DFT results

compound	space group	case	theory	remark	result
AlAs	F-43m, No. 216	under (001)[110] shear, all other stress components relaxed	r²SCAN	-	volume change (at 21% shear strain) -0.1 %; volume change (at 24.5% shear strain) -0.2 %; volume change (at 28% shear strain) -0.1 %; volume change (at 31.5% shear strain) 0.0 %; volume change (at 35% shear strain) 0.2 %; volume change (at 38.5% shear strain) 2.4 %
Rh	Fm-3m, No. 225	uniaxial strain ⊥ (110), zero transverse strain	r²SCAN	run without spin, though a magnetic state lies lower at the highest stress; past the first instability in r2SCAN	volume change (at 30% tensile strain) 30.0 %; volume change (at 33% tensile strain) 33.0 %; volume change (at 36% tensile strain) 36.0 %; volume change (at 39% tensile strain) 39.0 %; volume change (at 42% tensile strain) 42.0 %; volume change (at 45% tensile strain) 45.0 %